Calculated properties

Q: What does r²SCAN give for an In atom (bonded to 5 O; 3.66 Å from the defect) at an O vacancy holding two H (charge +2; as one H on metal and a hydroxyl; the missing O was bonded to 2 Ga and 1 Zn; nearest metals Ga at 1.7 Å, Zn at 2.1 Å, Ga at 2.9 Å, Ga at 3.1 Å and Zn at 3.3 Å) in amorphous indium gallium zinc oxide with an atomic ratio of In:Ga:Zn = 1:2:1 (remark: such values missed their lab check, which had only other elements; a learned potential made the glass; includes a lasting rearrangement of the glass)?
A: The quadrupole coupling C_Q of ¹¹⁵In is 98 MHz and the field-gradient asymmetry η is 0.50.

Q: What does harmonic transition-state theory on rev-vdW-DF2 give for the elementary step AlCl3* → AlCl2* + Cl* on RhAl(110) (Al/Rh termination) precovered with 5.9 Cl nm⁻² (1.01 nm² cell) (remark: this method missed its lab check on clean surfaces' barriers; the saddle has no imaginary mode on a rigid slab; the layer rearranges into a higher form than its reference, and a lower one may exist; any barrier to entering the layer is left out; may be too fast, as any rise to the separated fragments isn't counted)?
A: The log10 of the reaction probability per collision from the gas (300 °C, if the layer doesn't block it) is -0.2.

Q: What does RPBE//rev-vdW-DF2 give for the surface reaction Al(CH3CH(CH2)CH3)3(ads) → Al(CH3CH(CH2)CH3)2(ads) + CH3CH(CH2)CH3(ads) on RuAl(110) with mixed Al/Ru termination (remark: this method puts whole depositions too far uphill)?
A: The reaction energy (each species adsorbed separately) is -0.51 eV.

Q: What does transition-state theory on r2SCAN+rVV10 give for the reaction Si-N + H2 → Si-H + H-N of one molecule with one Si-N bond in amorphous Si46N32C26H28 (SiCN:H, [H] = 21 at.%) (at one 1.84 Å bond picked for a low product, with the attacked Si bonded to 1 N and 3 C, and the leaving N to 3 Si at angles of 84° and 132° to the bond) (remark: not checked against measurements; the glass is a bond-switching model; this glass's gap and easiest reactions may be those of defects; no tunnelling or back reaction)?
A: The log10 of the rate constant in s⁻¹ (once the molecule is beside the bond, 400 °C) is 0.0, the log10 of the rate per bond in s⁻¹ (in equilibrium with the gas at 1 bar, 400 °C) is -3.0, the log10 of the rate constant in s⁻¹ (once the molecule is beside the bond, 900 °C) is 4.1 and the log10 of the rate per bond in s⁻¹ (in equilibrium with the gas at 1 bar, 900 °C) is 1.2.

Q: What does harmonic transition-state theory on optB88-vdW//rev-vdW-DF2 give for H transfer to the surface (SiH3Cl* → SiH2Cl* + H*) on the Si-terminated (112) slab of tetragonal WSi2 with a preadsorbed Cl layer of 8.0 atoms nm⁻² (1.24 nm² cell) (remark: the same calculation in rev-vdW-DF2 missed its lab check on clean surfaces' barriers; the surface itself rearranges; the layer rearranges into a lower form than its reference; the layer rearranges into a higher form than its reference, and a lower one may exist; the layer has a lower arrangement that the search missed; may include a further rebuilding of the surface)?
A: The log10 of the backward rate constant in s⁻¹ (300 °C, per site at unit coverages) is 2.3.

Q: What does CCSD(T)//ωB97X-D3(BJ) give for the gas-phase dissociation LaCl2(NEtMe) → LaCl(NEtMe) + Cl (remark: not checked against measurements)?
A: The bond dissociation energy at 0 K is 5.37 eV.

Q: What does r2SCAN+rVV10 on r2SCAN geometries give for the recoil ejection of HfF from the surface of fluorinated monoclinic HfO2(001) (7.6 bridging fluorine atoms per square nanometre), modified by replacement of O with 2 fluorine atoms, 5.7 per square nanometre (kick along the outward normal to the group HfF as a whole, which has 2 Hf-O and 5 Hf-F bonds to the surface and whose Hf lies 1.61 Å below the highest atom, 1.06 nm² cell at 0 K) (remark: not checked against measurements)?
A: The frozen-atom removal energy (to take neutral HfF far away with every atom frozen) is 21.76 eV.

Task: estimate the PBE0-D3(BJ)//ωB97X-D3(BJ) result for the gas-phase dissociative ionization e⁻ + CrO2(OH)(OtBu) → CrO(OH)(OtBu)⁺ + O + 2 e⁻ (remark: not checked against measurements; the double hybrid and the other functionals disagree).
Answer: thermochemical threshold energy at 0 K 12.60 eV

Task: estimate the PBEsol at r2SCAN's lattice result for H_i-Cl_S in zinc-blende ZnS (charge 0, C2v symmetry).
Answer: mean distance from H to 2 Zn neighbours (for the defect's H, 64-site cell, one k-point) 1.710 Å and mean distance from Cl to 2 Zn neighbours (for the defect's Cl, 64-site cell, one k-point) 2.351 Å

Task: estimate the binary-encounter-Bethe (BEB) theory on G0W0 levels//ωB97X-D3(BJ) result for gaseous ReI3 (name: rhenium triiodide) (remark: not checked against measurements).
Answer: total electron-impact ionization cross section at 70 eV 22.2 Å², total electron-impact ionization cross section at 100 eV 20.4 Å², total electron-impact ionization cross section at 200 eV 14.9 Å², total electron-impact ionization cross section at 500 eV 8.28 Å² and total electron-impact ionization cross section at 1000 eV 4.90 Å²

Task: estimate the DD-r2SCAN result for Pb on Zn's site in zinc-blende ZnSe (space group F-43m) (in its lowest form at each charge) (remark: not checked against measurements).
Answer: relaxation volume (charge +2, Fermi level at the valence band top) 24.6 Å³, relaxation volume (charge +2, Fermi level at the conduction band bottom) 47.0 Å³, slope of the formation energy with tensile biaxial strain in the (001) plane (charge +2, Fermi level at the valence band top) -85 meV/% and slope of the formation energy with tensile strain under uniaxial stress along [110] (charge +2, Fermi level at the valence band top) -43 meV/%

Task: estimate the r²SCAN result for R3m InGaZnO4 with W substituted for 4% of the In atoms (4.9×10²⁰ cm⁻³) (crystal with Ga and Zn in separate layers, periodic array of neutral dopants, at the undoped r2SCAN lattice, site symmetry 3m) (remark: not checked against measurements).
Answer: mean linear lattice strain if the cell were freed 0.028 %, lattice strain along c if the cell were freed 0.009 %, lattice strain perpendicular to c if the cell were freed 0.038 %, linear lattice strain per dopant density 0.58 Å³ and calculated change in the band gap from the dopants' lattice strain alone -0.003 eV

Q: What does r2SCAN on HSE06 geometries give for Sc on Si's site next to Ti on Si's site in 4H-SiC (space group P63mc) (4H polytype, charge 0, spin 1/2, on the quasi-cubic site of Si and the quasi-cubic site of Si, about C1 symmetry, nucleus: Sc with 4 C at 2.08 to 2.17 Å, part of the defect, 2.17 Å from the atom with the most spin) (remark: not checked against measurements)?
A: The quadrupole coupling eQVzz/h of ⁴⁵Sc is -14.9 MHz.

Task: estimate the ωB97M-V/SMD//B3LYP-D4 result for the wet-etch step in which aqueous OH⁻ breaks the Si-O bond of the SiO2 cluster model Si(OH)F2-OSiH3 (1 further explicit water, etchant at 1 mol/L, associative path) (remark: this method missed its lab check; with so few waters the separated reactants lie too high, so the etchant seems too reactive).
Answer: Gibbs energy of the reactant complex relative to the separated reactants (25 °C) -63.1 kJ/mol, Gibbs energy of the first transition state relative to the separated reactants (Si-O forms and 2 H transfers, 25 °C) -3.7 kJ/mol, Gibbs energy of the intermediate relative to the separated reactants (adduct, 25 °C) -87.4 kJ/mol, Gibbs energy of the second transition state relative to the separated reactants (Si-O breaks and H transfer, 25 °C) -22.8 kJ/mol and Gibbs energy of the product complex relative to the separated reactants (25 °C) -76.6 kJ/mol

Q: What does PBEsol (partly with r2SCAN force constants) + T-matrix and Boltzmann transport give for the Co_Al defect in aluminium nitride (charge +1, 5 unpaired electrons, no free-carrier scattering, 1e20 defects/cm³) (remark: the same calculation in r2SCAN missed its lab check on dopants that give free carriers; the defect's scattering is probably a little low; leaves out scattering by the defect's spin or reorientation)?
A: The mean phonon-defect scattering rate from the force-constant change alone (2 THz) is 0.14 ns⁻¹, the mean phonon-defect scattering rate from the force-constant change alone (3 THz) is 0.65 ns⁻¹, the mean phonon-defect scattering rate from the force-constant change alone (4 THz) is 1.9 ns⁻¹, the mean phonon-defect scattering rate from the force-constant change alone (6 THz) is 11 ns⁻¹, the mean phonon-defect scattering rate from the force-constant change alone (8 THz) is 36 ns⁻¹ and the mean phonon-defect scattering rate from the force-constant change alone (12 THz) is 55 ns⁻¹.

Q: What does r2SCAN + 3- and 4-phonon and isotope scattering give for ZnInGaO4 (space group R3m) (ordered model) (remark: not checked against measurements; the real, disordered material conducts heat much less well)?
A: The mean phonon scattering rate at 300 K (0.5 THz) is 1.7 ns⁻¹, the mean phonon scattering rate at 300 K (1.5 THz) is 22 ns⁻¹, the mean phonon scattering rate at 300 K (2 THz) is 37 ns⁻¹ and the mean phonon scattering rate at 300 K (3 THz) is 130 ns⁻¹.

Q: What does r2SCAN on HSE06 geometries give for Te_Si-S_Si in elemental silicon (charge +1, spin 1/2, about Cs symmetry, nucleus: Si with 4 Si at 2.35 to 2.37 Å, 5.87 Å from the atom with the most spin, mean of 2 alike) (remark: probably depends on the cell's size; sensitive to the k-mesh; the isotropic part lacks core polarization)?
A: The isotropic ²⁹Si hyperfine coupling a is -15.7 MHz and the axial ²⁹Si hyperfine coupling b (A∥ = a + 2b) is -0.54 MHz.

Task: estimate the HISS result for missing oxygen atom in the amorphous In2O3 network (180-atom sample no. 4, Fermi level at the conduction band minimum, against ½O2) (remark: a learned potential made the glass; not checked against measurements).
Answer: formation energy at the most stable site (charge +2) 1.56 eV

Task: estimate the HSE06 ΔSCF on r2SCAN geometries result for a Zn atom (neighbours O at 1.93, 1.95 and 1.97 Å; H at 1.64 Å; nearest metal Ga at 2.92 Å; 1.64 Å from the defect) at an O vacancy with one H 2.2 Å away (charge -1; as H on metal; the missing O was bonded to 2 Ga and 1 Zn; the metals nearest to the vacant site are Ga at 1.4 Å, Ga at 1.6 Å, Zn at 2.4 Å, Ga at 2.7 Å and Zn at 3.1 Å) in amorphous Ga-Zn-O with Ga:Zn = 5:1 (remark: not checked against measurements; a learned potential made the glass; metals trap two of the electrons; without the cell's charged background, about 0.2 eV higher per unit of positive charge).
Answer: core-level Zn 2p binding-energy shift (relative to its element's mean in the defect-free film) -0.22 eV

Q: What does r²SCAN give for an O atom (bonded to 1 Ga and 3 Zn; 3.45 Å from the defect) at interstitial H (charge -1; as a hydroxyl; nearest metals Ga at 2.2 Å, Ga at 2.5 Å, Zn at 2.6 Å, Zn at 2.6 Å and Zn at 2.9 Å) in amorphous Ga-Zn-O with Ga:Zn = 1:5 (remark: not checked against measurements; a learned potential made the glass; it may ionize in a larger cell; metals trap two of the electrons, and in HSE06 such forms are almost never as stable as charge +1; without the cell's charged background, about 0.2 eV higher per unit of positive charge; with the core hole its sign may differ)?
A: The initial-state O 1s binding-energy shift (relative to its element's mean in the defect-free film) is 0.48 eV and the initial-state O 1s binding-energy shift (relative to the same atom without the defect) is 0.13 eV.

Task: estimate the optB88-vdW//rev-vdW-DF2 result for the reaction Co(tmeda)Cl2* + Al* → Co(tmeda)Cl* + AlCl* on Co(0001) (tmeda: tetramethylethylenediamine) (remark: the same calculation in rev-vdW-DF2 missed its lab check; a bond is so stretched that an adsorbate may be little more than its pieces; only an estimate, as no saddle converged).
Answer: activation barrier from the separately adsorbed reactants 0.03 eV

Task: estimate the HSE result for As_Ga in free-standing monolayer GaSe (remark: such sites, shapes and spins missed their lab check).
Answer: net spin moment (charge -2) 0.0 μB, distance from the As atom to its nearest neighbour, Ga (charge -2) 2.40 Å and Bader charge of the As atom (charge -2) -0.24 e

Q: What does ωB97M-V/C-PCM//B3LYP-D4 give for the wet-etch step in which aqueous HF2⁻ breaks the In-As bond of the InAs cluster model In(OH)2(H2O)-AsH2 (3 further explicit waters, etchant at 1 mol/L, a path on which the metal first binds the new group) (remark: this method missed its lab check; includes the metal's uptake of water; the metal may hold too few waters)?
A: The Gibbs energy of the first intermediate relative to the separated reactants (with the bond whole and a new group other than water on the metal, 25 °C) is -45.7 kJ/mol and the Gibbs energy of the third transition state relative to the separated reactants (In-F forms, 25 °C) is 55.5 kJ/mol.

Q: What does r2SCAN on HSE06 geometries give for H_i-Li_Ga in gallium(III) nitride (charge 0, spin 1/2, about Cs symmetry, nucleus: Ga with 4 N at 1.94 to 1.95 Å, 4.76 Å from the atom with the most spin, mean of 2 alike)?
A: The quadrupole coupling eQVzz/h of ⁶⁹Ga is -3.12 MHz and the net spin on the atom (in its Voronoi cell) is 0.002 electrons.

Q: What does rev-vdW-DF2 give for the band of the rock of CH3 bonded to Si (mixed with the symmetric Si-O stretch of O bonded to two Si; the highest in wavenumber of 3 such; 2 modes per cell) at the reacting site after the step O-H* + O-SiMe2(NMe2)* → (O)2SiMe2* + HNMe2 (earlier: SiMe2(NMe2)2 binds at O-H and loses NMe2 as HNMe2) on a-SiO2 surface at a coverage of 4.1 OH/nm² (1.5 nm² cell) (remark: such values missed their lab check in r2SCAN+rVV10; one small patch, and a learned potential made the glass; the product may have lower forms)?
A: The harmonic wavenumber (intensity-weighted mean) is 850 cm-1.

Task: estimate the ωB97M-V/SMD//B3LYP-D4 result for Si–O bond cleavage in the low-k organosilicate cluster model Si(OSiH3)(CH3)2–OSiH3 by HF with H3PO4 in aqueous solution (3 further explicit waters, etchant at 1 mol/L, its parts already together, associative path) (remark: this method missed its lab check; the change with temperature is unreliable).
Answer: Gibbs energy barrier at 80 °C (largest rise from the reactants or any minimum reached first) 95.3 kJ/mol, log10 of the Eyring rate per bond in s⁻¹ (80 °C, 1 mol/L of preassociated etchant) -1.2, Gibbs energy barrier at 160 °C (largest rise from the reactants or any minimum reached first) 112.0 kJ/mol and log10 of the Eyring rate per bond in s⁻¹ (160 °C, 1 mol/L of preassociated etchant) -0.6

Task: estimate the HSE result for the Na_Ga defect in gallium(III) arsenide (in its lowest form at each charge).
Answer: isotropic principal value of the elastic dipole (positive if it expands the crystal) (charge -2, Fermi level at the valence band top) 6.6 eV

Task: estimate the r2SCAN+rVV10//rev-vdW-DF2 result for adsorbed CH2CH2OH on the iridium (111) surface already bearing 1.9 methylcyclopentadienyl groups per square nanometer (1.61 nm² cell) (remark: the same calculation in rev-vdW-DF2 missed its lab check on clean surfaces; the clean surface's cell may differ in width).
Answer: change in adsorption energy from the clean surface (positive if weaker) 0.25 eV

Q: What does LAK on r2SCAN geometries give for an O atom (bonded to 1 In and 2 Ga; 3.60 Å from the defect) at interstitial H (charge +1; as a hydroxyl; nearest metals Ga at 2.4 Å, Ga at 2.5 Å, In at 2.7 Å, Ga at 2.9 Å and Ga at 3.0 Å) in amorphous indium gallium zinc oxide with an atomic ratio of In:Ga:Zn = 2:3:1 (remark: such values missed their lab check; a learned potential made the glass)?
A: The quadrupole coupling C_Q of ¹⁷O is 4.25 MHz.

Task: estimate the r²SCAN result for an In atom (bonded to 5 O and 1 H; to 6 O without the defect; 2.08 Å from the defect) at an O vacancy holding one H (charge -1; as H on metal; the missing O was bonded to 2 In and 2 Zn; nearest metals Zn at 1.8 Å, In at 2.3 Å, In at 2.4 Å, Zn at 2.7 Å and Zn at 3.6 Å) in amorphous In-Zn-O with In:Zn = 1:5 (remark: such values missed their lab check, which had only other elements; a learned potential made the glass; it may ionize in a larger cell; metals trap two of the electrons, and in HSE06 such forms are almost never as stable as charge +1).
Answer: quadrupole coupling C_Q of ¹¹⁵In -334 MHz and field-gradient asymmetry η 0.24

Task: estimate the HSE06 ΔSCF on r2SCAN geometries result for an In atom (with a share of the trapped electrons; neighbours O at 2.07, 2.26 and 2.28 Å; nearest metal In at 2.93 Å; 2.61 Å from the defect) at interstitial H (charge -1; as a hydroxyl; nearest metals In at 2.6 Å, In at 2.6 Å, In at 2.7 Å, Zn at 2.9 Å and In at 2.9 Å) in amorphous In-Zn oxide (In:Zn = 5:1) (remark: not checked against measurements; a learned potential made the glass; it may ionize in a larger cell; metals trap two of the electrons, and in HSE06 such forms are almost never as stable as charge +1; includes a lasting rearrangement of the glass; without the cell's charged background, about 0.2 eV higher per unit of positive charge).
Answer: core-level In 3d binding-energy shift (relative to its element's mean in the defect-free film) -0.15 eV

Q: What does LAK on r2SCAN geometries give for an O atom (bonded to 4 In at 2.07 to 2.29 Å) in amorphous In-Zn-O with In:Zn = 2:1 (defect-free, quenched sample 3) (remark: such values missed their lab check; a learned potential made the glass)?
A: The quadrupole coupling C_Q of ¹⁷O is -2.23 MHz.